InGaAsP (space group #115), -1.5% uniaxial strain along [001] by HISS (remark: without LO-TO splitting) => highest phonon wavenumber at q = 0 (without LO–TO splitting) 366 1/cm
BeCu2 (space group I4/mmm) by PET-OMat-S (machine-learned potential) (remark: without LO-TO splitting) => highest phonon wavenumber at q = 0 (without LO–TO splitting) 451 1/cm
monoclinic Cu2GeS3 (space group Cc), +1.5% biaxial strain in the (001) plane by PBEsol => strain energy per atom 4.209 meV per atom, average in-plane stress (tensile positive) 2.445 GPa
AgBS2 (space group #122) by r2SCAN => volume 16.1 Å³/atom
ZnCd2STe2 (space group C222) by PBEsol => density 6.235 g cm⁻³, avg. NN distance rNN 2.609 angstrom, unit-cell edge length a 4.483 angstrom, unit-cell parameter b 7.097 angstrom, unit-cell parameter c 9.667 angstrom, average of the 4 shortest interatomic distances from the Zn site 2.637 angstrom
TaNbSi3C5 (space group #156), at 1.5 GPa by HISS+SOC => calculated E_gap 0.00 eV
Ti3WN2 (space group #44) by PET-OMat-S (machine-learned potential) => volume 12.5 Å³/atom
MnBeGeSiAs4 (space group #82) by WC (remark: doubtful: it includes the strain energy of another functional's geometry) => ΔHf 0.00 eV/atom
W3Rh2Pt (space group #156) by r2SCAN => volume 15.1 Å³/atom
Pd4Mg3Al (space group #139) by HISS+SOC => density of states N(E) averaged over approximately EF ± 0.2 eV 0.303 states/eV per atom
SrMg2S3 (space group #164), on the lattice of CaMg2S3 by HSE06 => calculated lowest direct bandgap 4.053 eV
PtSiS3 (space group #12) by r2SCAN+rVV10 => ΔHf -0.69 eV/atom